Sr2LaRh in Cm
functional: r2SCAN
density of states within about 0.4 eV of the Fermi level: 0.781 states/eV per atom

pyrochlore iridate Lu2Ir2O7, neutral O-site vacancy (next to 2 Ir), 44-atom cell, from the pure elements
functional: r2SCAN
defect formation energy: 3.60 eV

Mg3ZnAg2F10 in Cm, #8
functional: PET-MAD-S 1.6 (machine-learned potential)
transverse speed of sound in a polycrystal: 2.460 km/s
elastic Debye temperature: 354.8 K

211 MAX phase Ta2AlC
functional: MN15-L
density of states within about 0.4 eV of the Fermi level: 0.292 states/eV per atom

KNa2Ag3P2 in R-3m, #166, neutral Na-site vacancy, 32-atom cell, from the pure elements
functional: HSE06
remark: doubtful: it includes the strain energy of another functional's geometry
defect formation energy: 2.04 eV

SrBiAs (001) in Cmcm, #63, 6.5 Å film
functional: r2SCAN
surface energy: 0.57 J/m2

ZnHgSe2 in Cm, #8
functional: PBEsol
energy of formation: -0.42 eV/atom

Ge2TeSe in P4/mmm, #123
functional: rev-vdW-DF2
remark: doubtful
energy of mixing from GeTe and GeSe in the Fm-3m structure: 32.51 meV/atom

HfTiN2 in Pmmn, #59
functional: r2SCAN
lattice constant a: 3.114 Å
lattice constant b: 4.397 Å
lattice constant c: 6.206 Å
density: 9.940 g/cm³
mean distance to the nearest neighbour: 2.162 Å
shortest distance between two atoms: 2.136 Å

InBiSe2 in R3m, neutral Se vacancy (site 1 of 2), 28-atom cell, from the pure elements
functional: LAK
remark: doubtful: it includes the strain energy of another functional's geometry
defect formation energy: 1.63 eV

AuAg4Sn, (010) film, about 9 Å thick (on the ordered crystal's own axes), with Sb for the outermost Sn
functional: r2SCAN
work function: 4.42 eV

HfMoO4 (100) in Cmmm, #65, 13.4 Å film
functional: PBEsol
surface energy: 1.11 J/m2

Y6MoO12 in R-3, #148, substitutional Ti on the Y site, 1 in 12
functional: WC
remark: doubtful: differences from other cells or methods may come from unequal k-meshes, smearings or other settings
largest spin moment on one atom: 0.721 μB

Nb6IrSn in Pm-3, #200, substitutional Pb on the Sn site, 1 in 4
functional: mBEEF
density of states within about 0.4 eV of the Fermi level: 1.017 states/eV per atom

ScAl4As3Se3 in Pmm2, #25
functional: r2SCAN
elastic Debye temperature: 264.0 K

Ba2CaZn11 in Immm
functional: r2SCAN
volume: 21.9 Å³/atom